{"formula": "gamma''-NbNi3", "sg": "I4/mmm", "case": "uniaxially strained by +2% along [001]", "xc": "LDA", "DOS near E_F (about ±0.2 eV) [states/eV per atom]": 0.407, "average band velocity magnitude at E_F [10⁵ m/s]": 4.140, "energy relative to the unstrained structure [meV atom⁻¹]": 3.224, "uniaxial tensile stress (negative in compression) [GPa]": 4.645}
{"formula": "MgCdHg2S4", "sg": "I-42m", "xc": "HSE", "formation energy from the elements [eV/atom]": -0.71}
{"formula": "YScV2O8", "sg": "I-4", "xc": "GGA-PBEsol", "birefringence (n_e − n_o)": -0.136}
{"formula": "SrIr2As2", "sg": "I4/mmm", "xc": "OFR2", "atomic volume [A^3/atom]": 19.8}
{"formula": "VRuNiAu", "sg": "Pmmm", "xc": "GGA-PBEsol", "lowest q = 0 optical phonon frequency ν_opt (minus sign if imaginary) [cm⁻¹]": -65.98}
{"formula": "Ca2HgF6", "sg": "Immm", "case": "-2.4% biaxial strain in the (001) plane", "xc": "r²SCAN", "lowest q = 0 optical phonon frequency ν_opt (minus sign if imaginary) [cm⁻¹]": 103.6, "mean electronic dielectric constant ε_∞": 2.532, "isotropically averaged refractive index n(λ → ∞)": 1.591}
{"formula": "Pt7Au", "sg": "Fm-3m", "xc": "GGA-PBEsol", "K_0 [GPa]": 272}
{"formula": "LuInNb2O8", "sg": "Cm", "xc": "MACE-MPA-0 (machine-learned potential)", "K_0 [GPa]": 133}
{"formula": "La2CuAu", "sg": "Amm2", "xc": "BEEF-vdW", "atomic volume [A^3/atom]": 27.4}
{"formula": "LaYMo2N6", "sg": "Pm", "xc": "GGA-PBEsol", "remark": "doubtful", "total (electronic + ionic) dielectric constant": 25.6}
{"formula": "V3Ag", "sg": "Cmmm", "case": "with the lattice vectors of V3Zn", "xc": "r²SCAN", "total EPC strength λ": 0.630, "electronic mean free path at room temperature [nm]": 3.692}
{"formula": "CsAgHfF6", "sg": "P312", "xc": "GGA-PBEsol", "remark": "without LO-TO splitting", "maximum zone-center phonon frequency (no LO-TO splitting) [cm⁻¹]": 566}
{"formula": "L10 IrMn", "sg": "P4/mmm", "case": "+2.25% uniaxial strain along [001]", "xc": "SCAN", "magnetic moment [μ_B/atom]": 0.00}
{"formula": "Al5AsSb4", "sg": "Imm2", "case": "under 2 GPa", "xc": "GGA-PBEsol", "lowest q = 0 optical phonon frequency ν_opt (minus sign if imaginary) [cm⁻¹]": 51.23, "lattice thermal conductivity (κ_xx + κ_yy + κ_zz)/3 at room temperature [W/(m K)]": 23.28, "Tr(κ_L)/3 at room temperature with zero isotopic mass variance [W/(m K)]": 23.56}
{"formula": "Co2PdPtNi8", "sg": "C2/m", "xc": "HSE", "formation energy from the elements [eV/atom]": -0.23}
{"formula": "Ca2PbI6", "sg": "C2/m", "xc": "r2SCAN+rVV10", "lowest q = 0 optical phonon frequency ν_opt (minus sign if imaginary) [cm⁻¹]": 22.93}